hexagonal molybdenum phosphide, sheared by +4.5% between the [0001] and [11-20] axes / PBEsol+DMFT / largest lasting moment of a d shell in the paramagnet 0.043 μB / largest instantaneous moment of a d shell 1.716 μB / mass enhancement of the quasiparticles 1.092
Ni5Al2 in R-3m, rhombohedral / PBEsol+DMFT / largest lasting moment of a d shell in the paramagnet 0.154 μB / largest instantaneous moment of a d shell 1.017 μB / mass enhancement of the quasiparticles 1.498
TiTaSi2 in P2/m / PBEsol+DMFT / largest lasting moment of a d shell in the paramagnet 0.161 μB / largest instantaneous moment of a d shell 1.616 μB / mass enhancement of the quasiparticles 1.084
Co4ZrTaSi4 in Cmmm, orthorhombic, (001)-plane biaxial strain: -1.6% / PBEsol+DMFT / largest lasting moment of a d shell in the paramagnet 0.099 μB / largest instantaneous moment of a d shell 1.334 μB / mass enhancement of the quasiparticles 1.214